crystal; system; functional; remark; result
bare β-Ga2O3(010); ordered monolayer of the carboxylic acid C13H26O2 (R-COOH → RCOO* + H*, R = dodecyl, H* on a surface anion), grafting density 2.91 molecules/nm², 2 per simulation cell; rev-vdW-DF2; -; "number of gauche defects in the tails 0 per cell; average number of bonds formed with the substrate 2 per molecule; mean bond length between adsorbate O and surface Ga 2.02 Å"
Si on Hf's site near the interface of monoclinic HfO2(001) on amorphous SiO2; in monoclinic HfO2, 1.3 Å from interface 1, at a 7-O coordinated site; TASK; "one site in one model; the same calculation in HSE06 missed its lab check"; (0/-2) charge transition level above the VBM of monoclinic HfO2 4.98 eV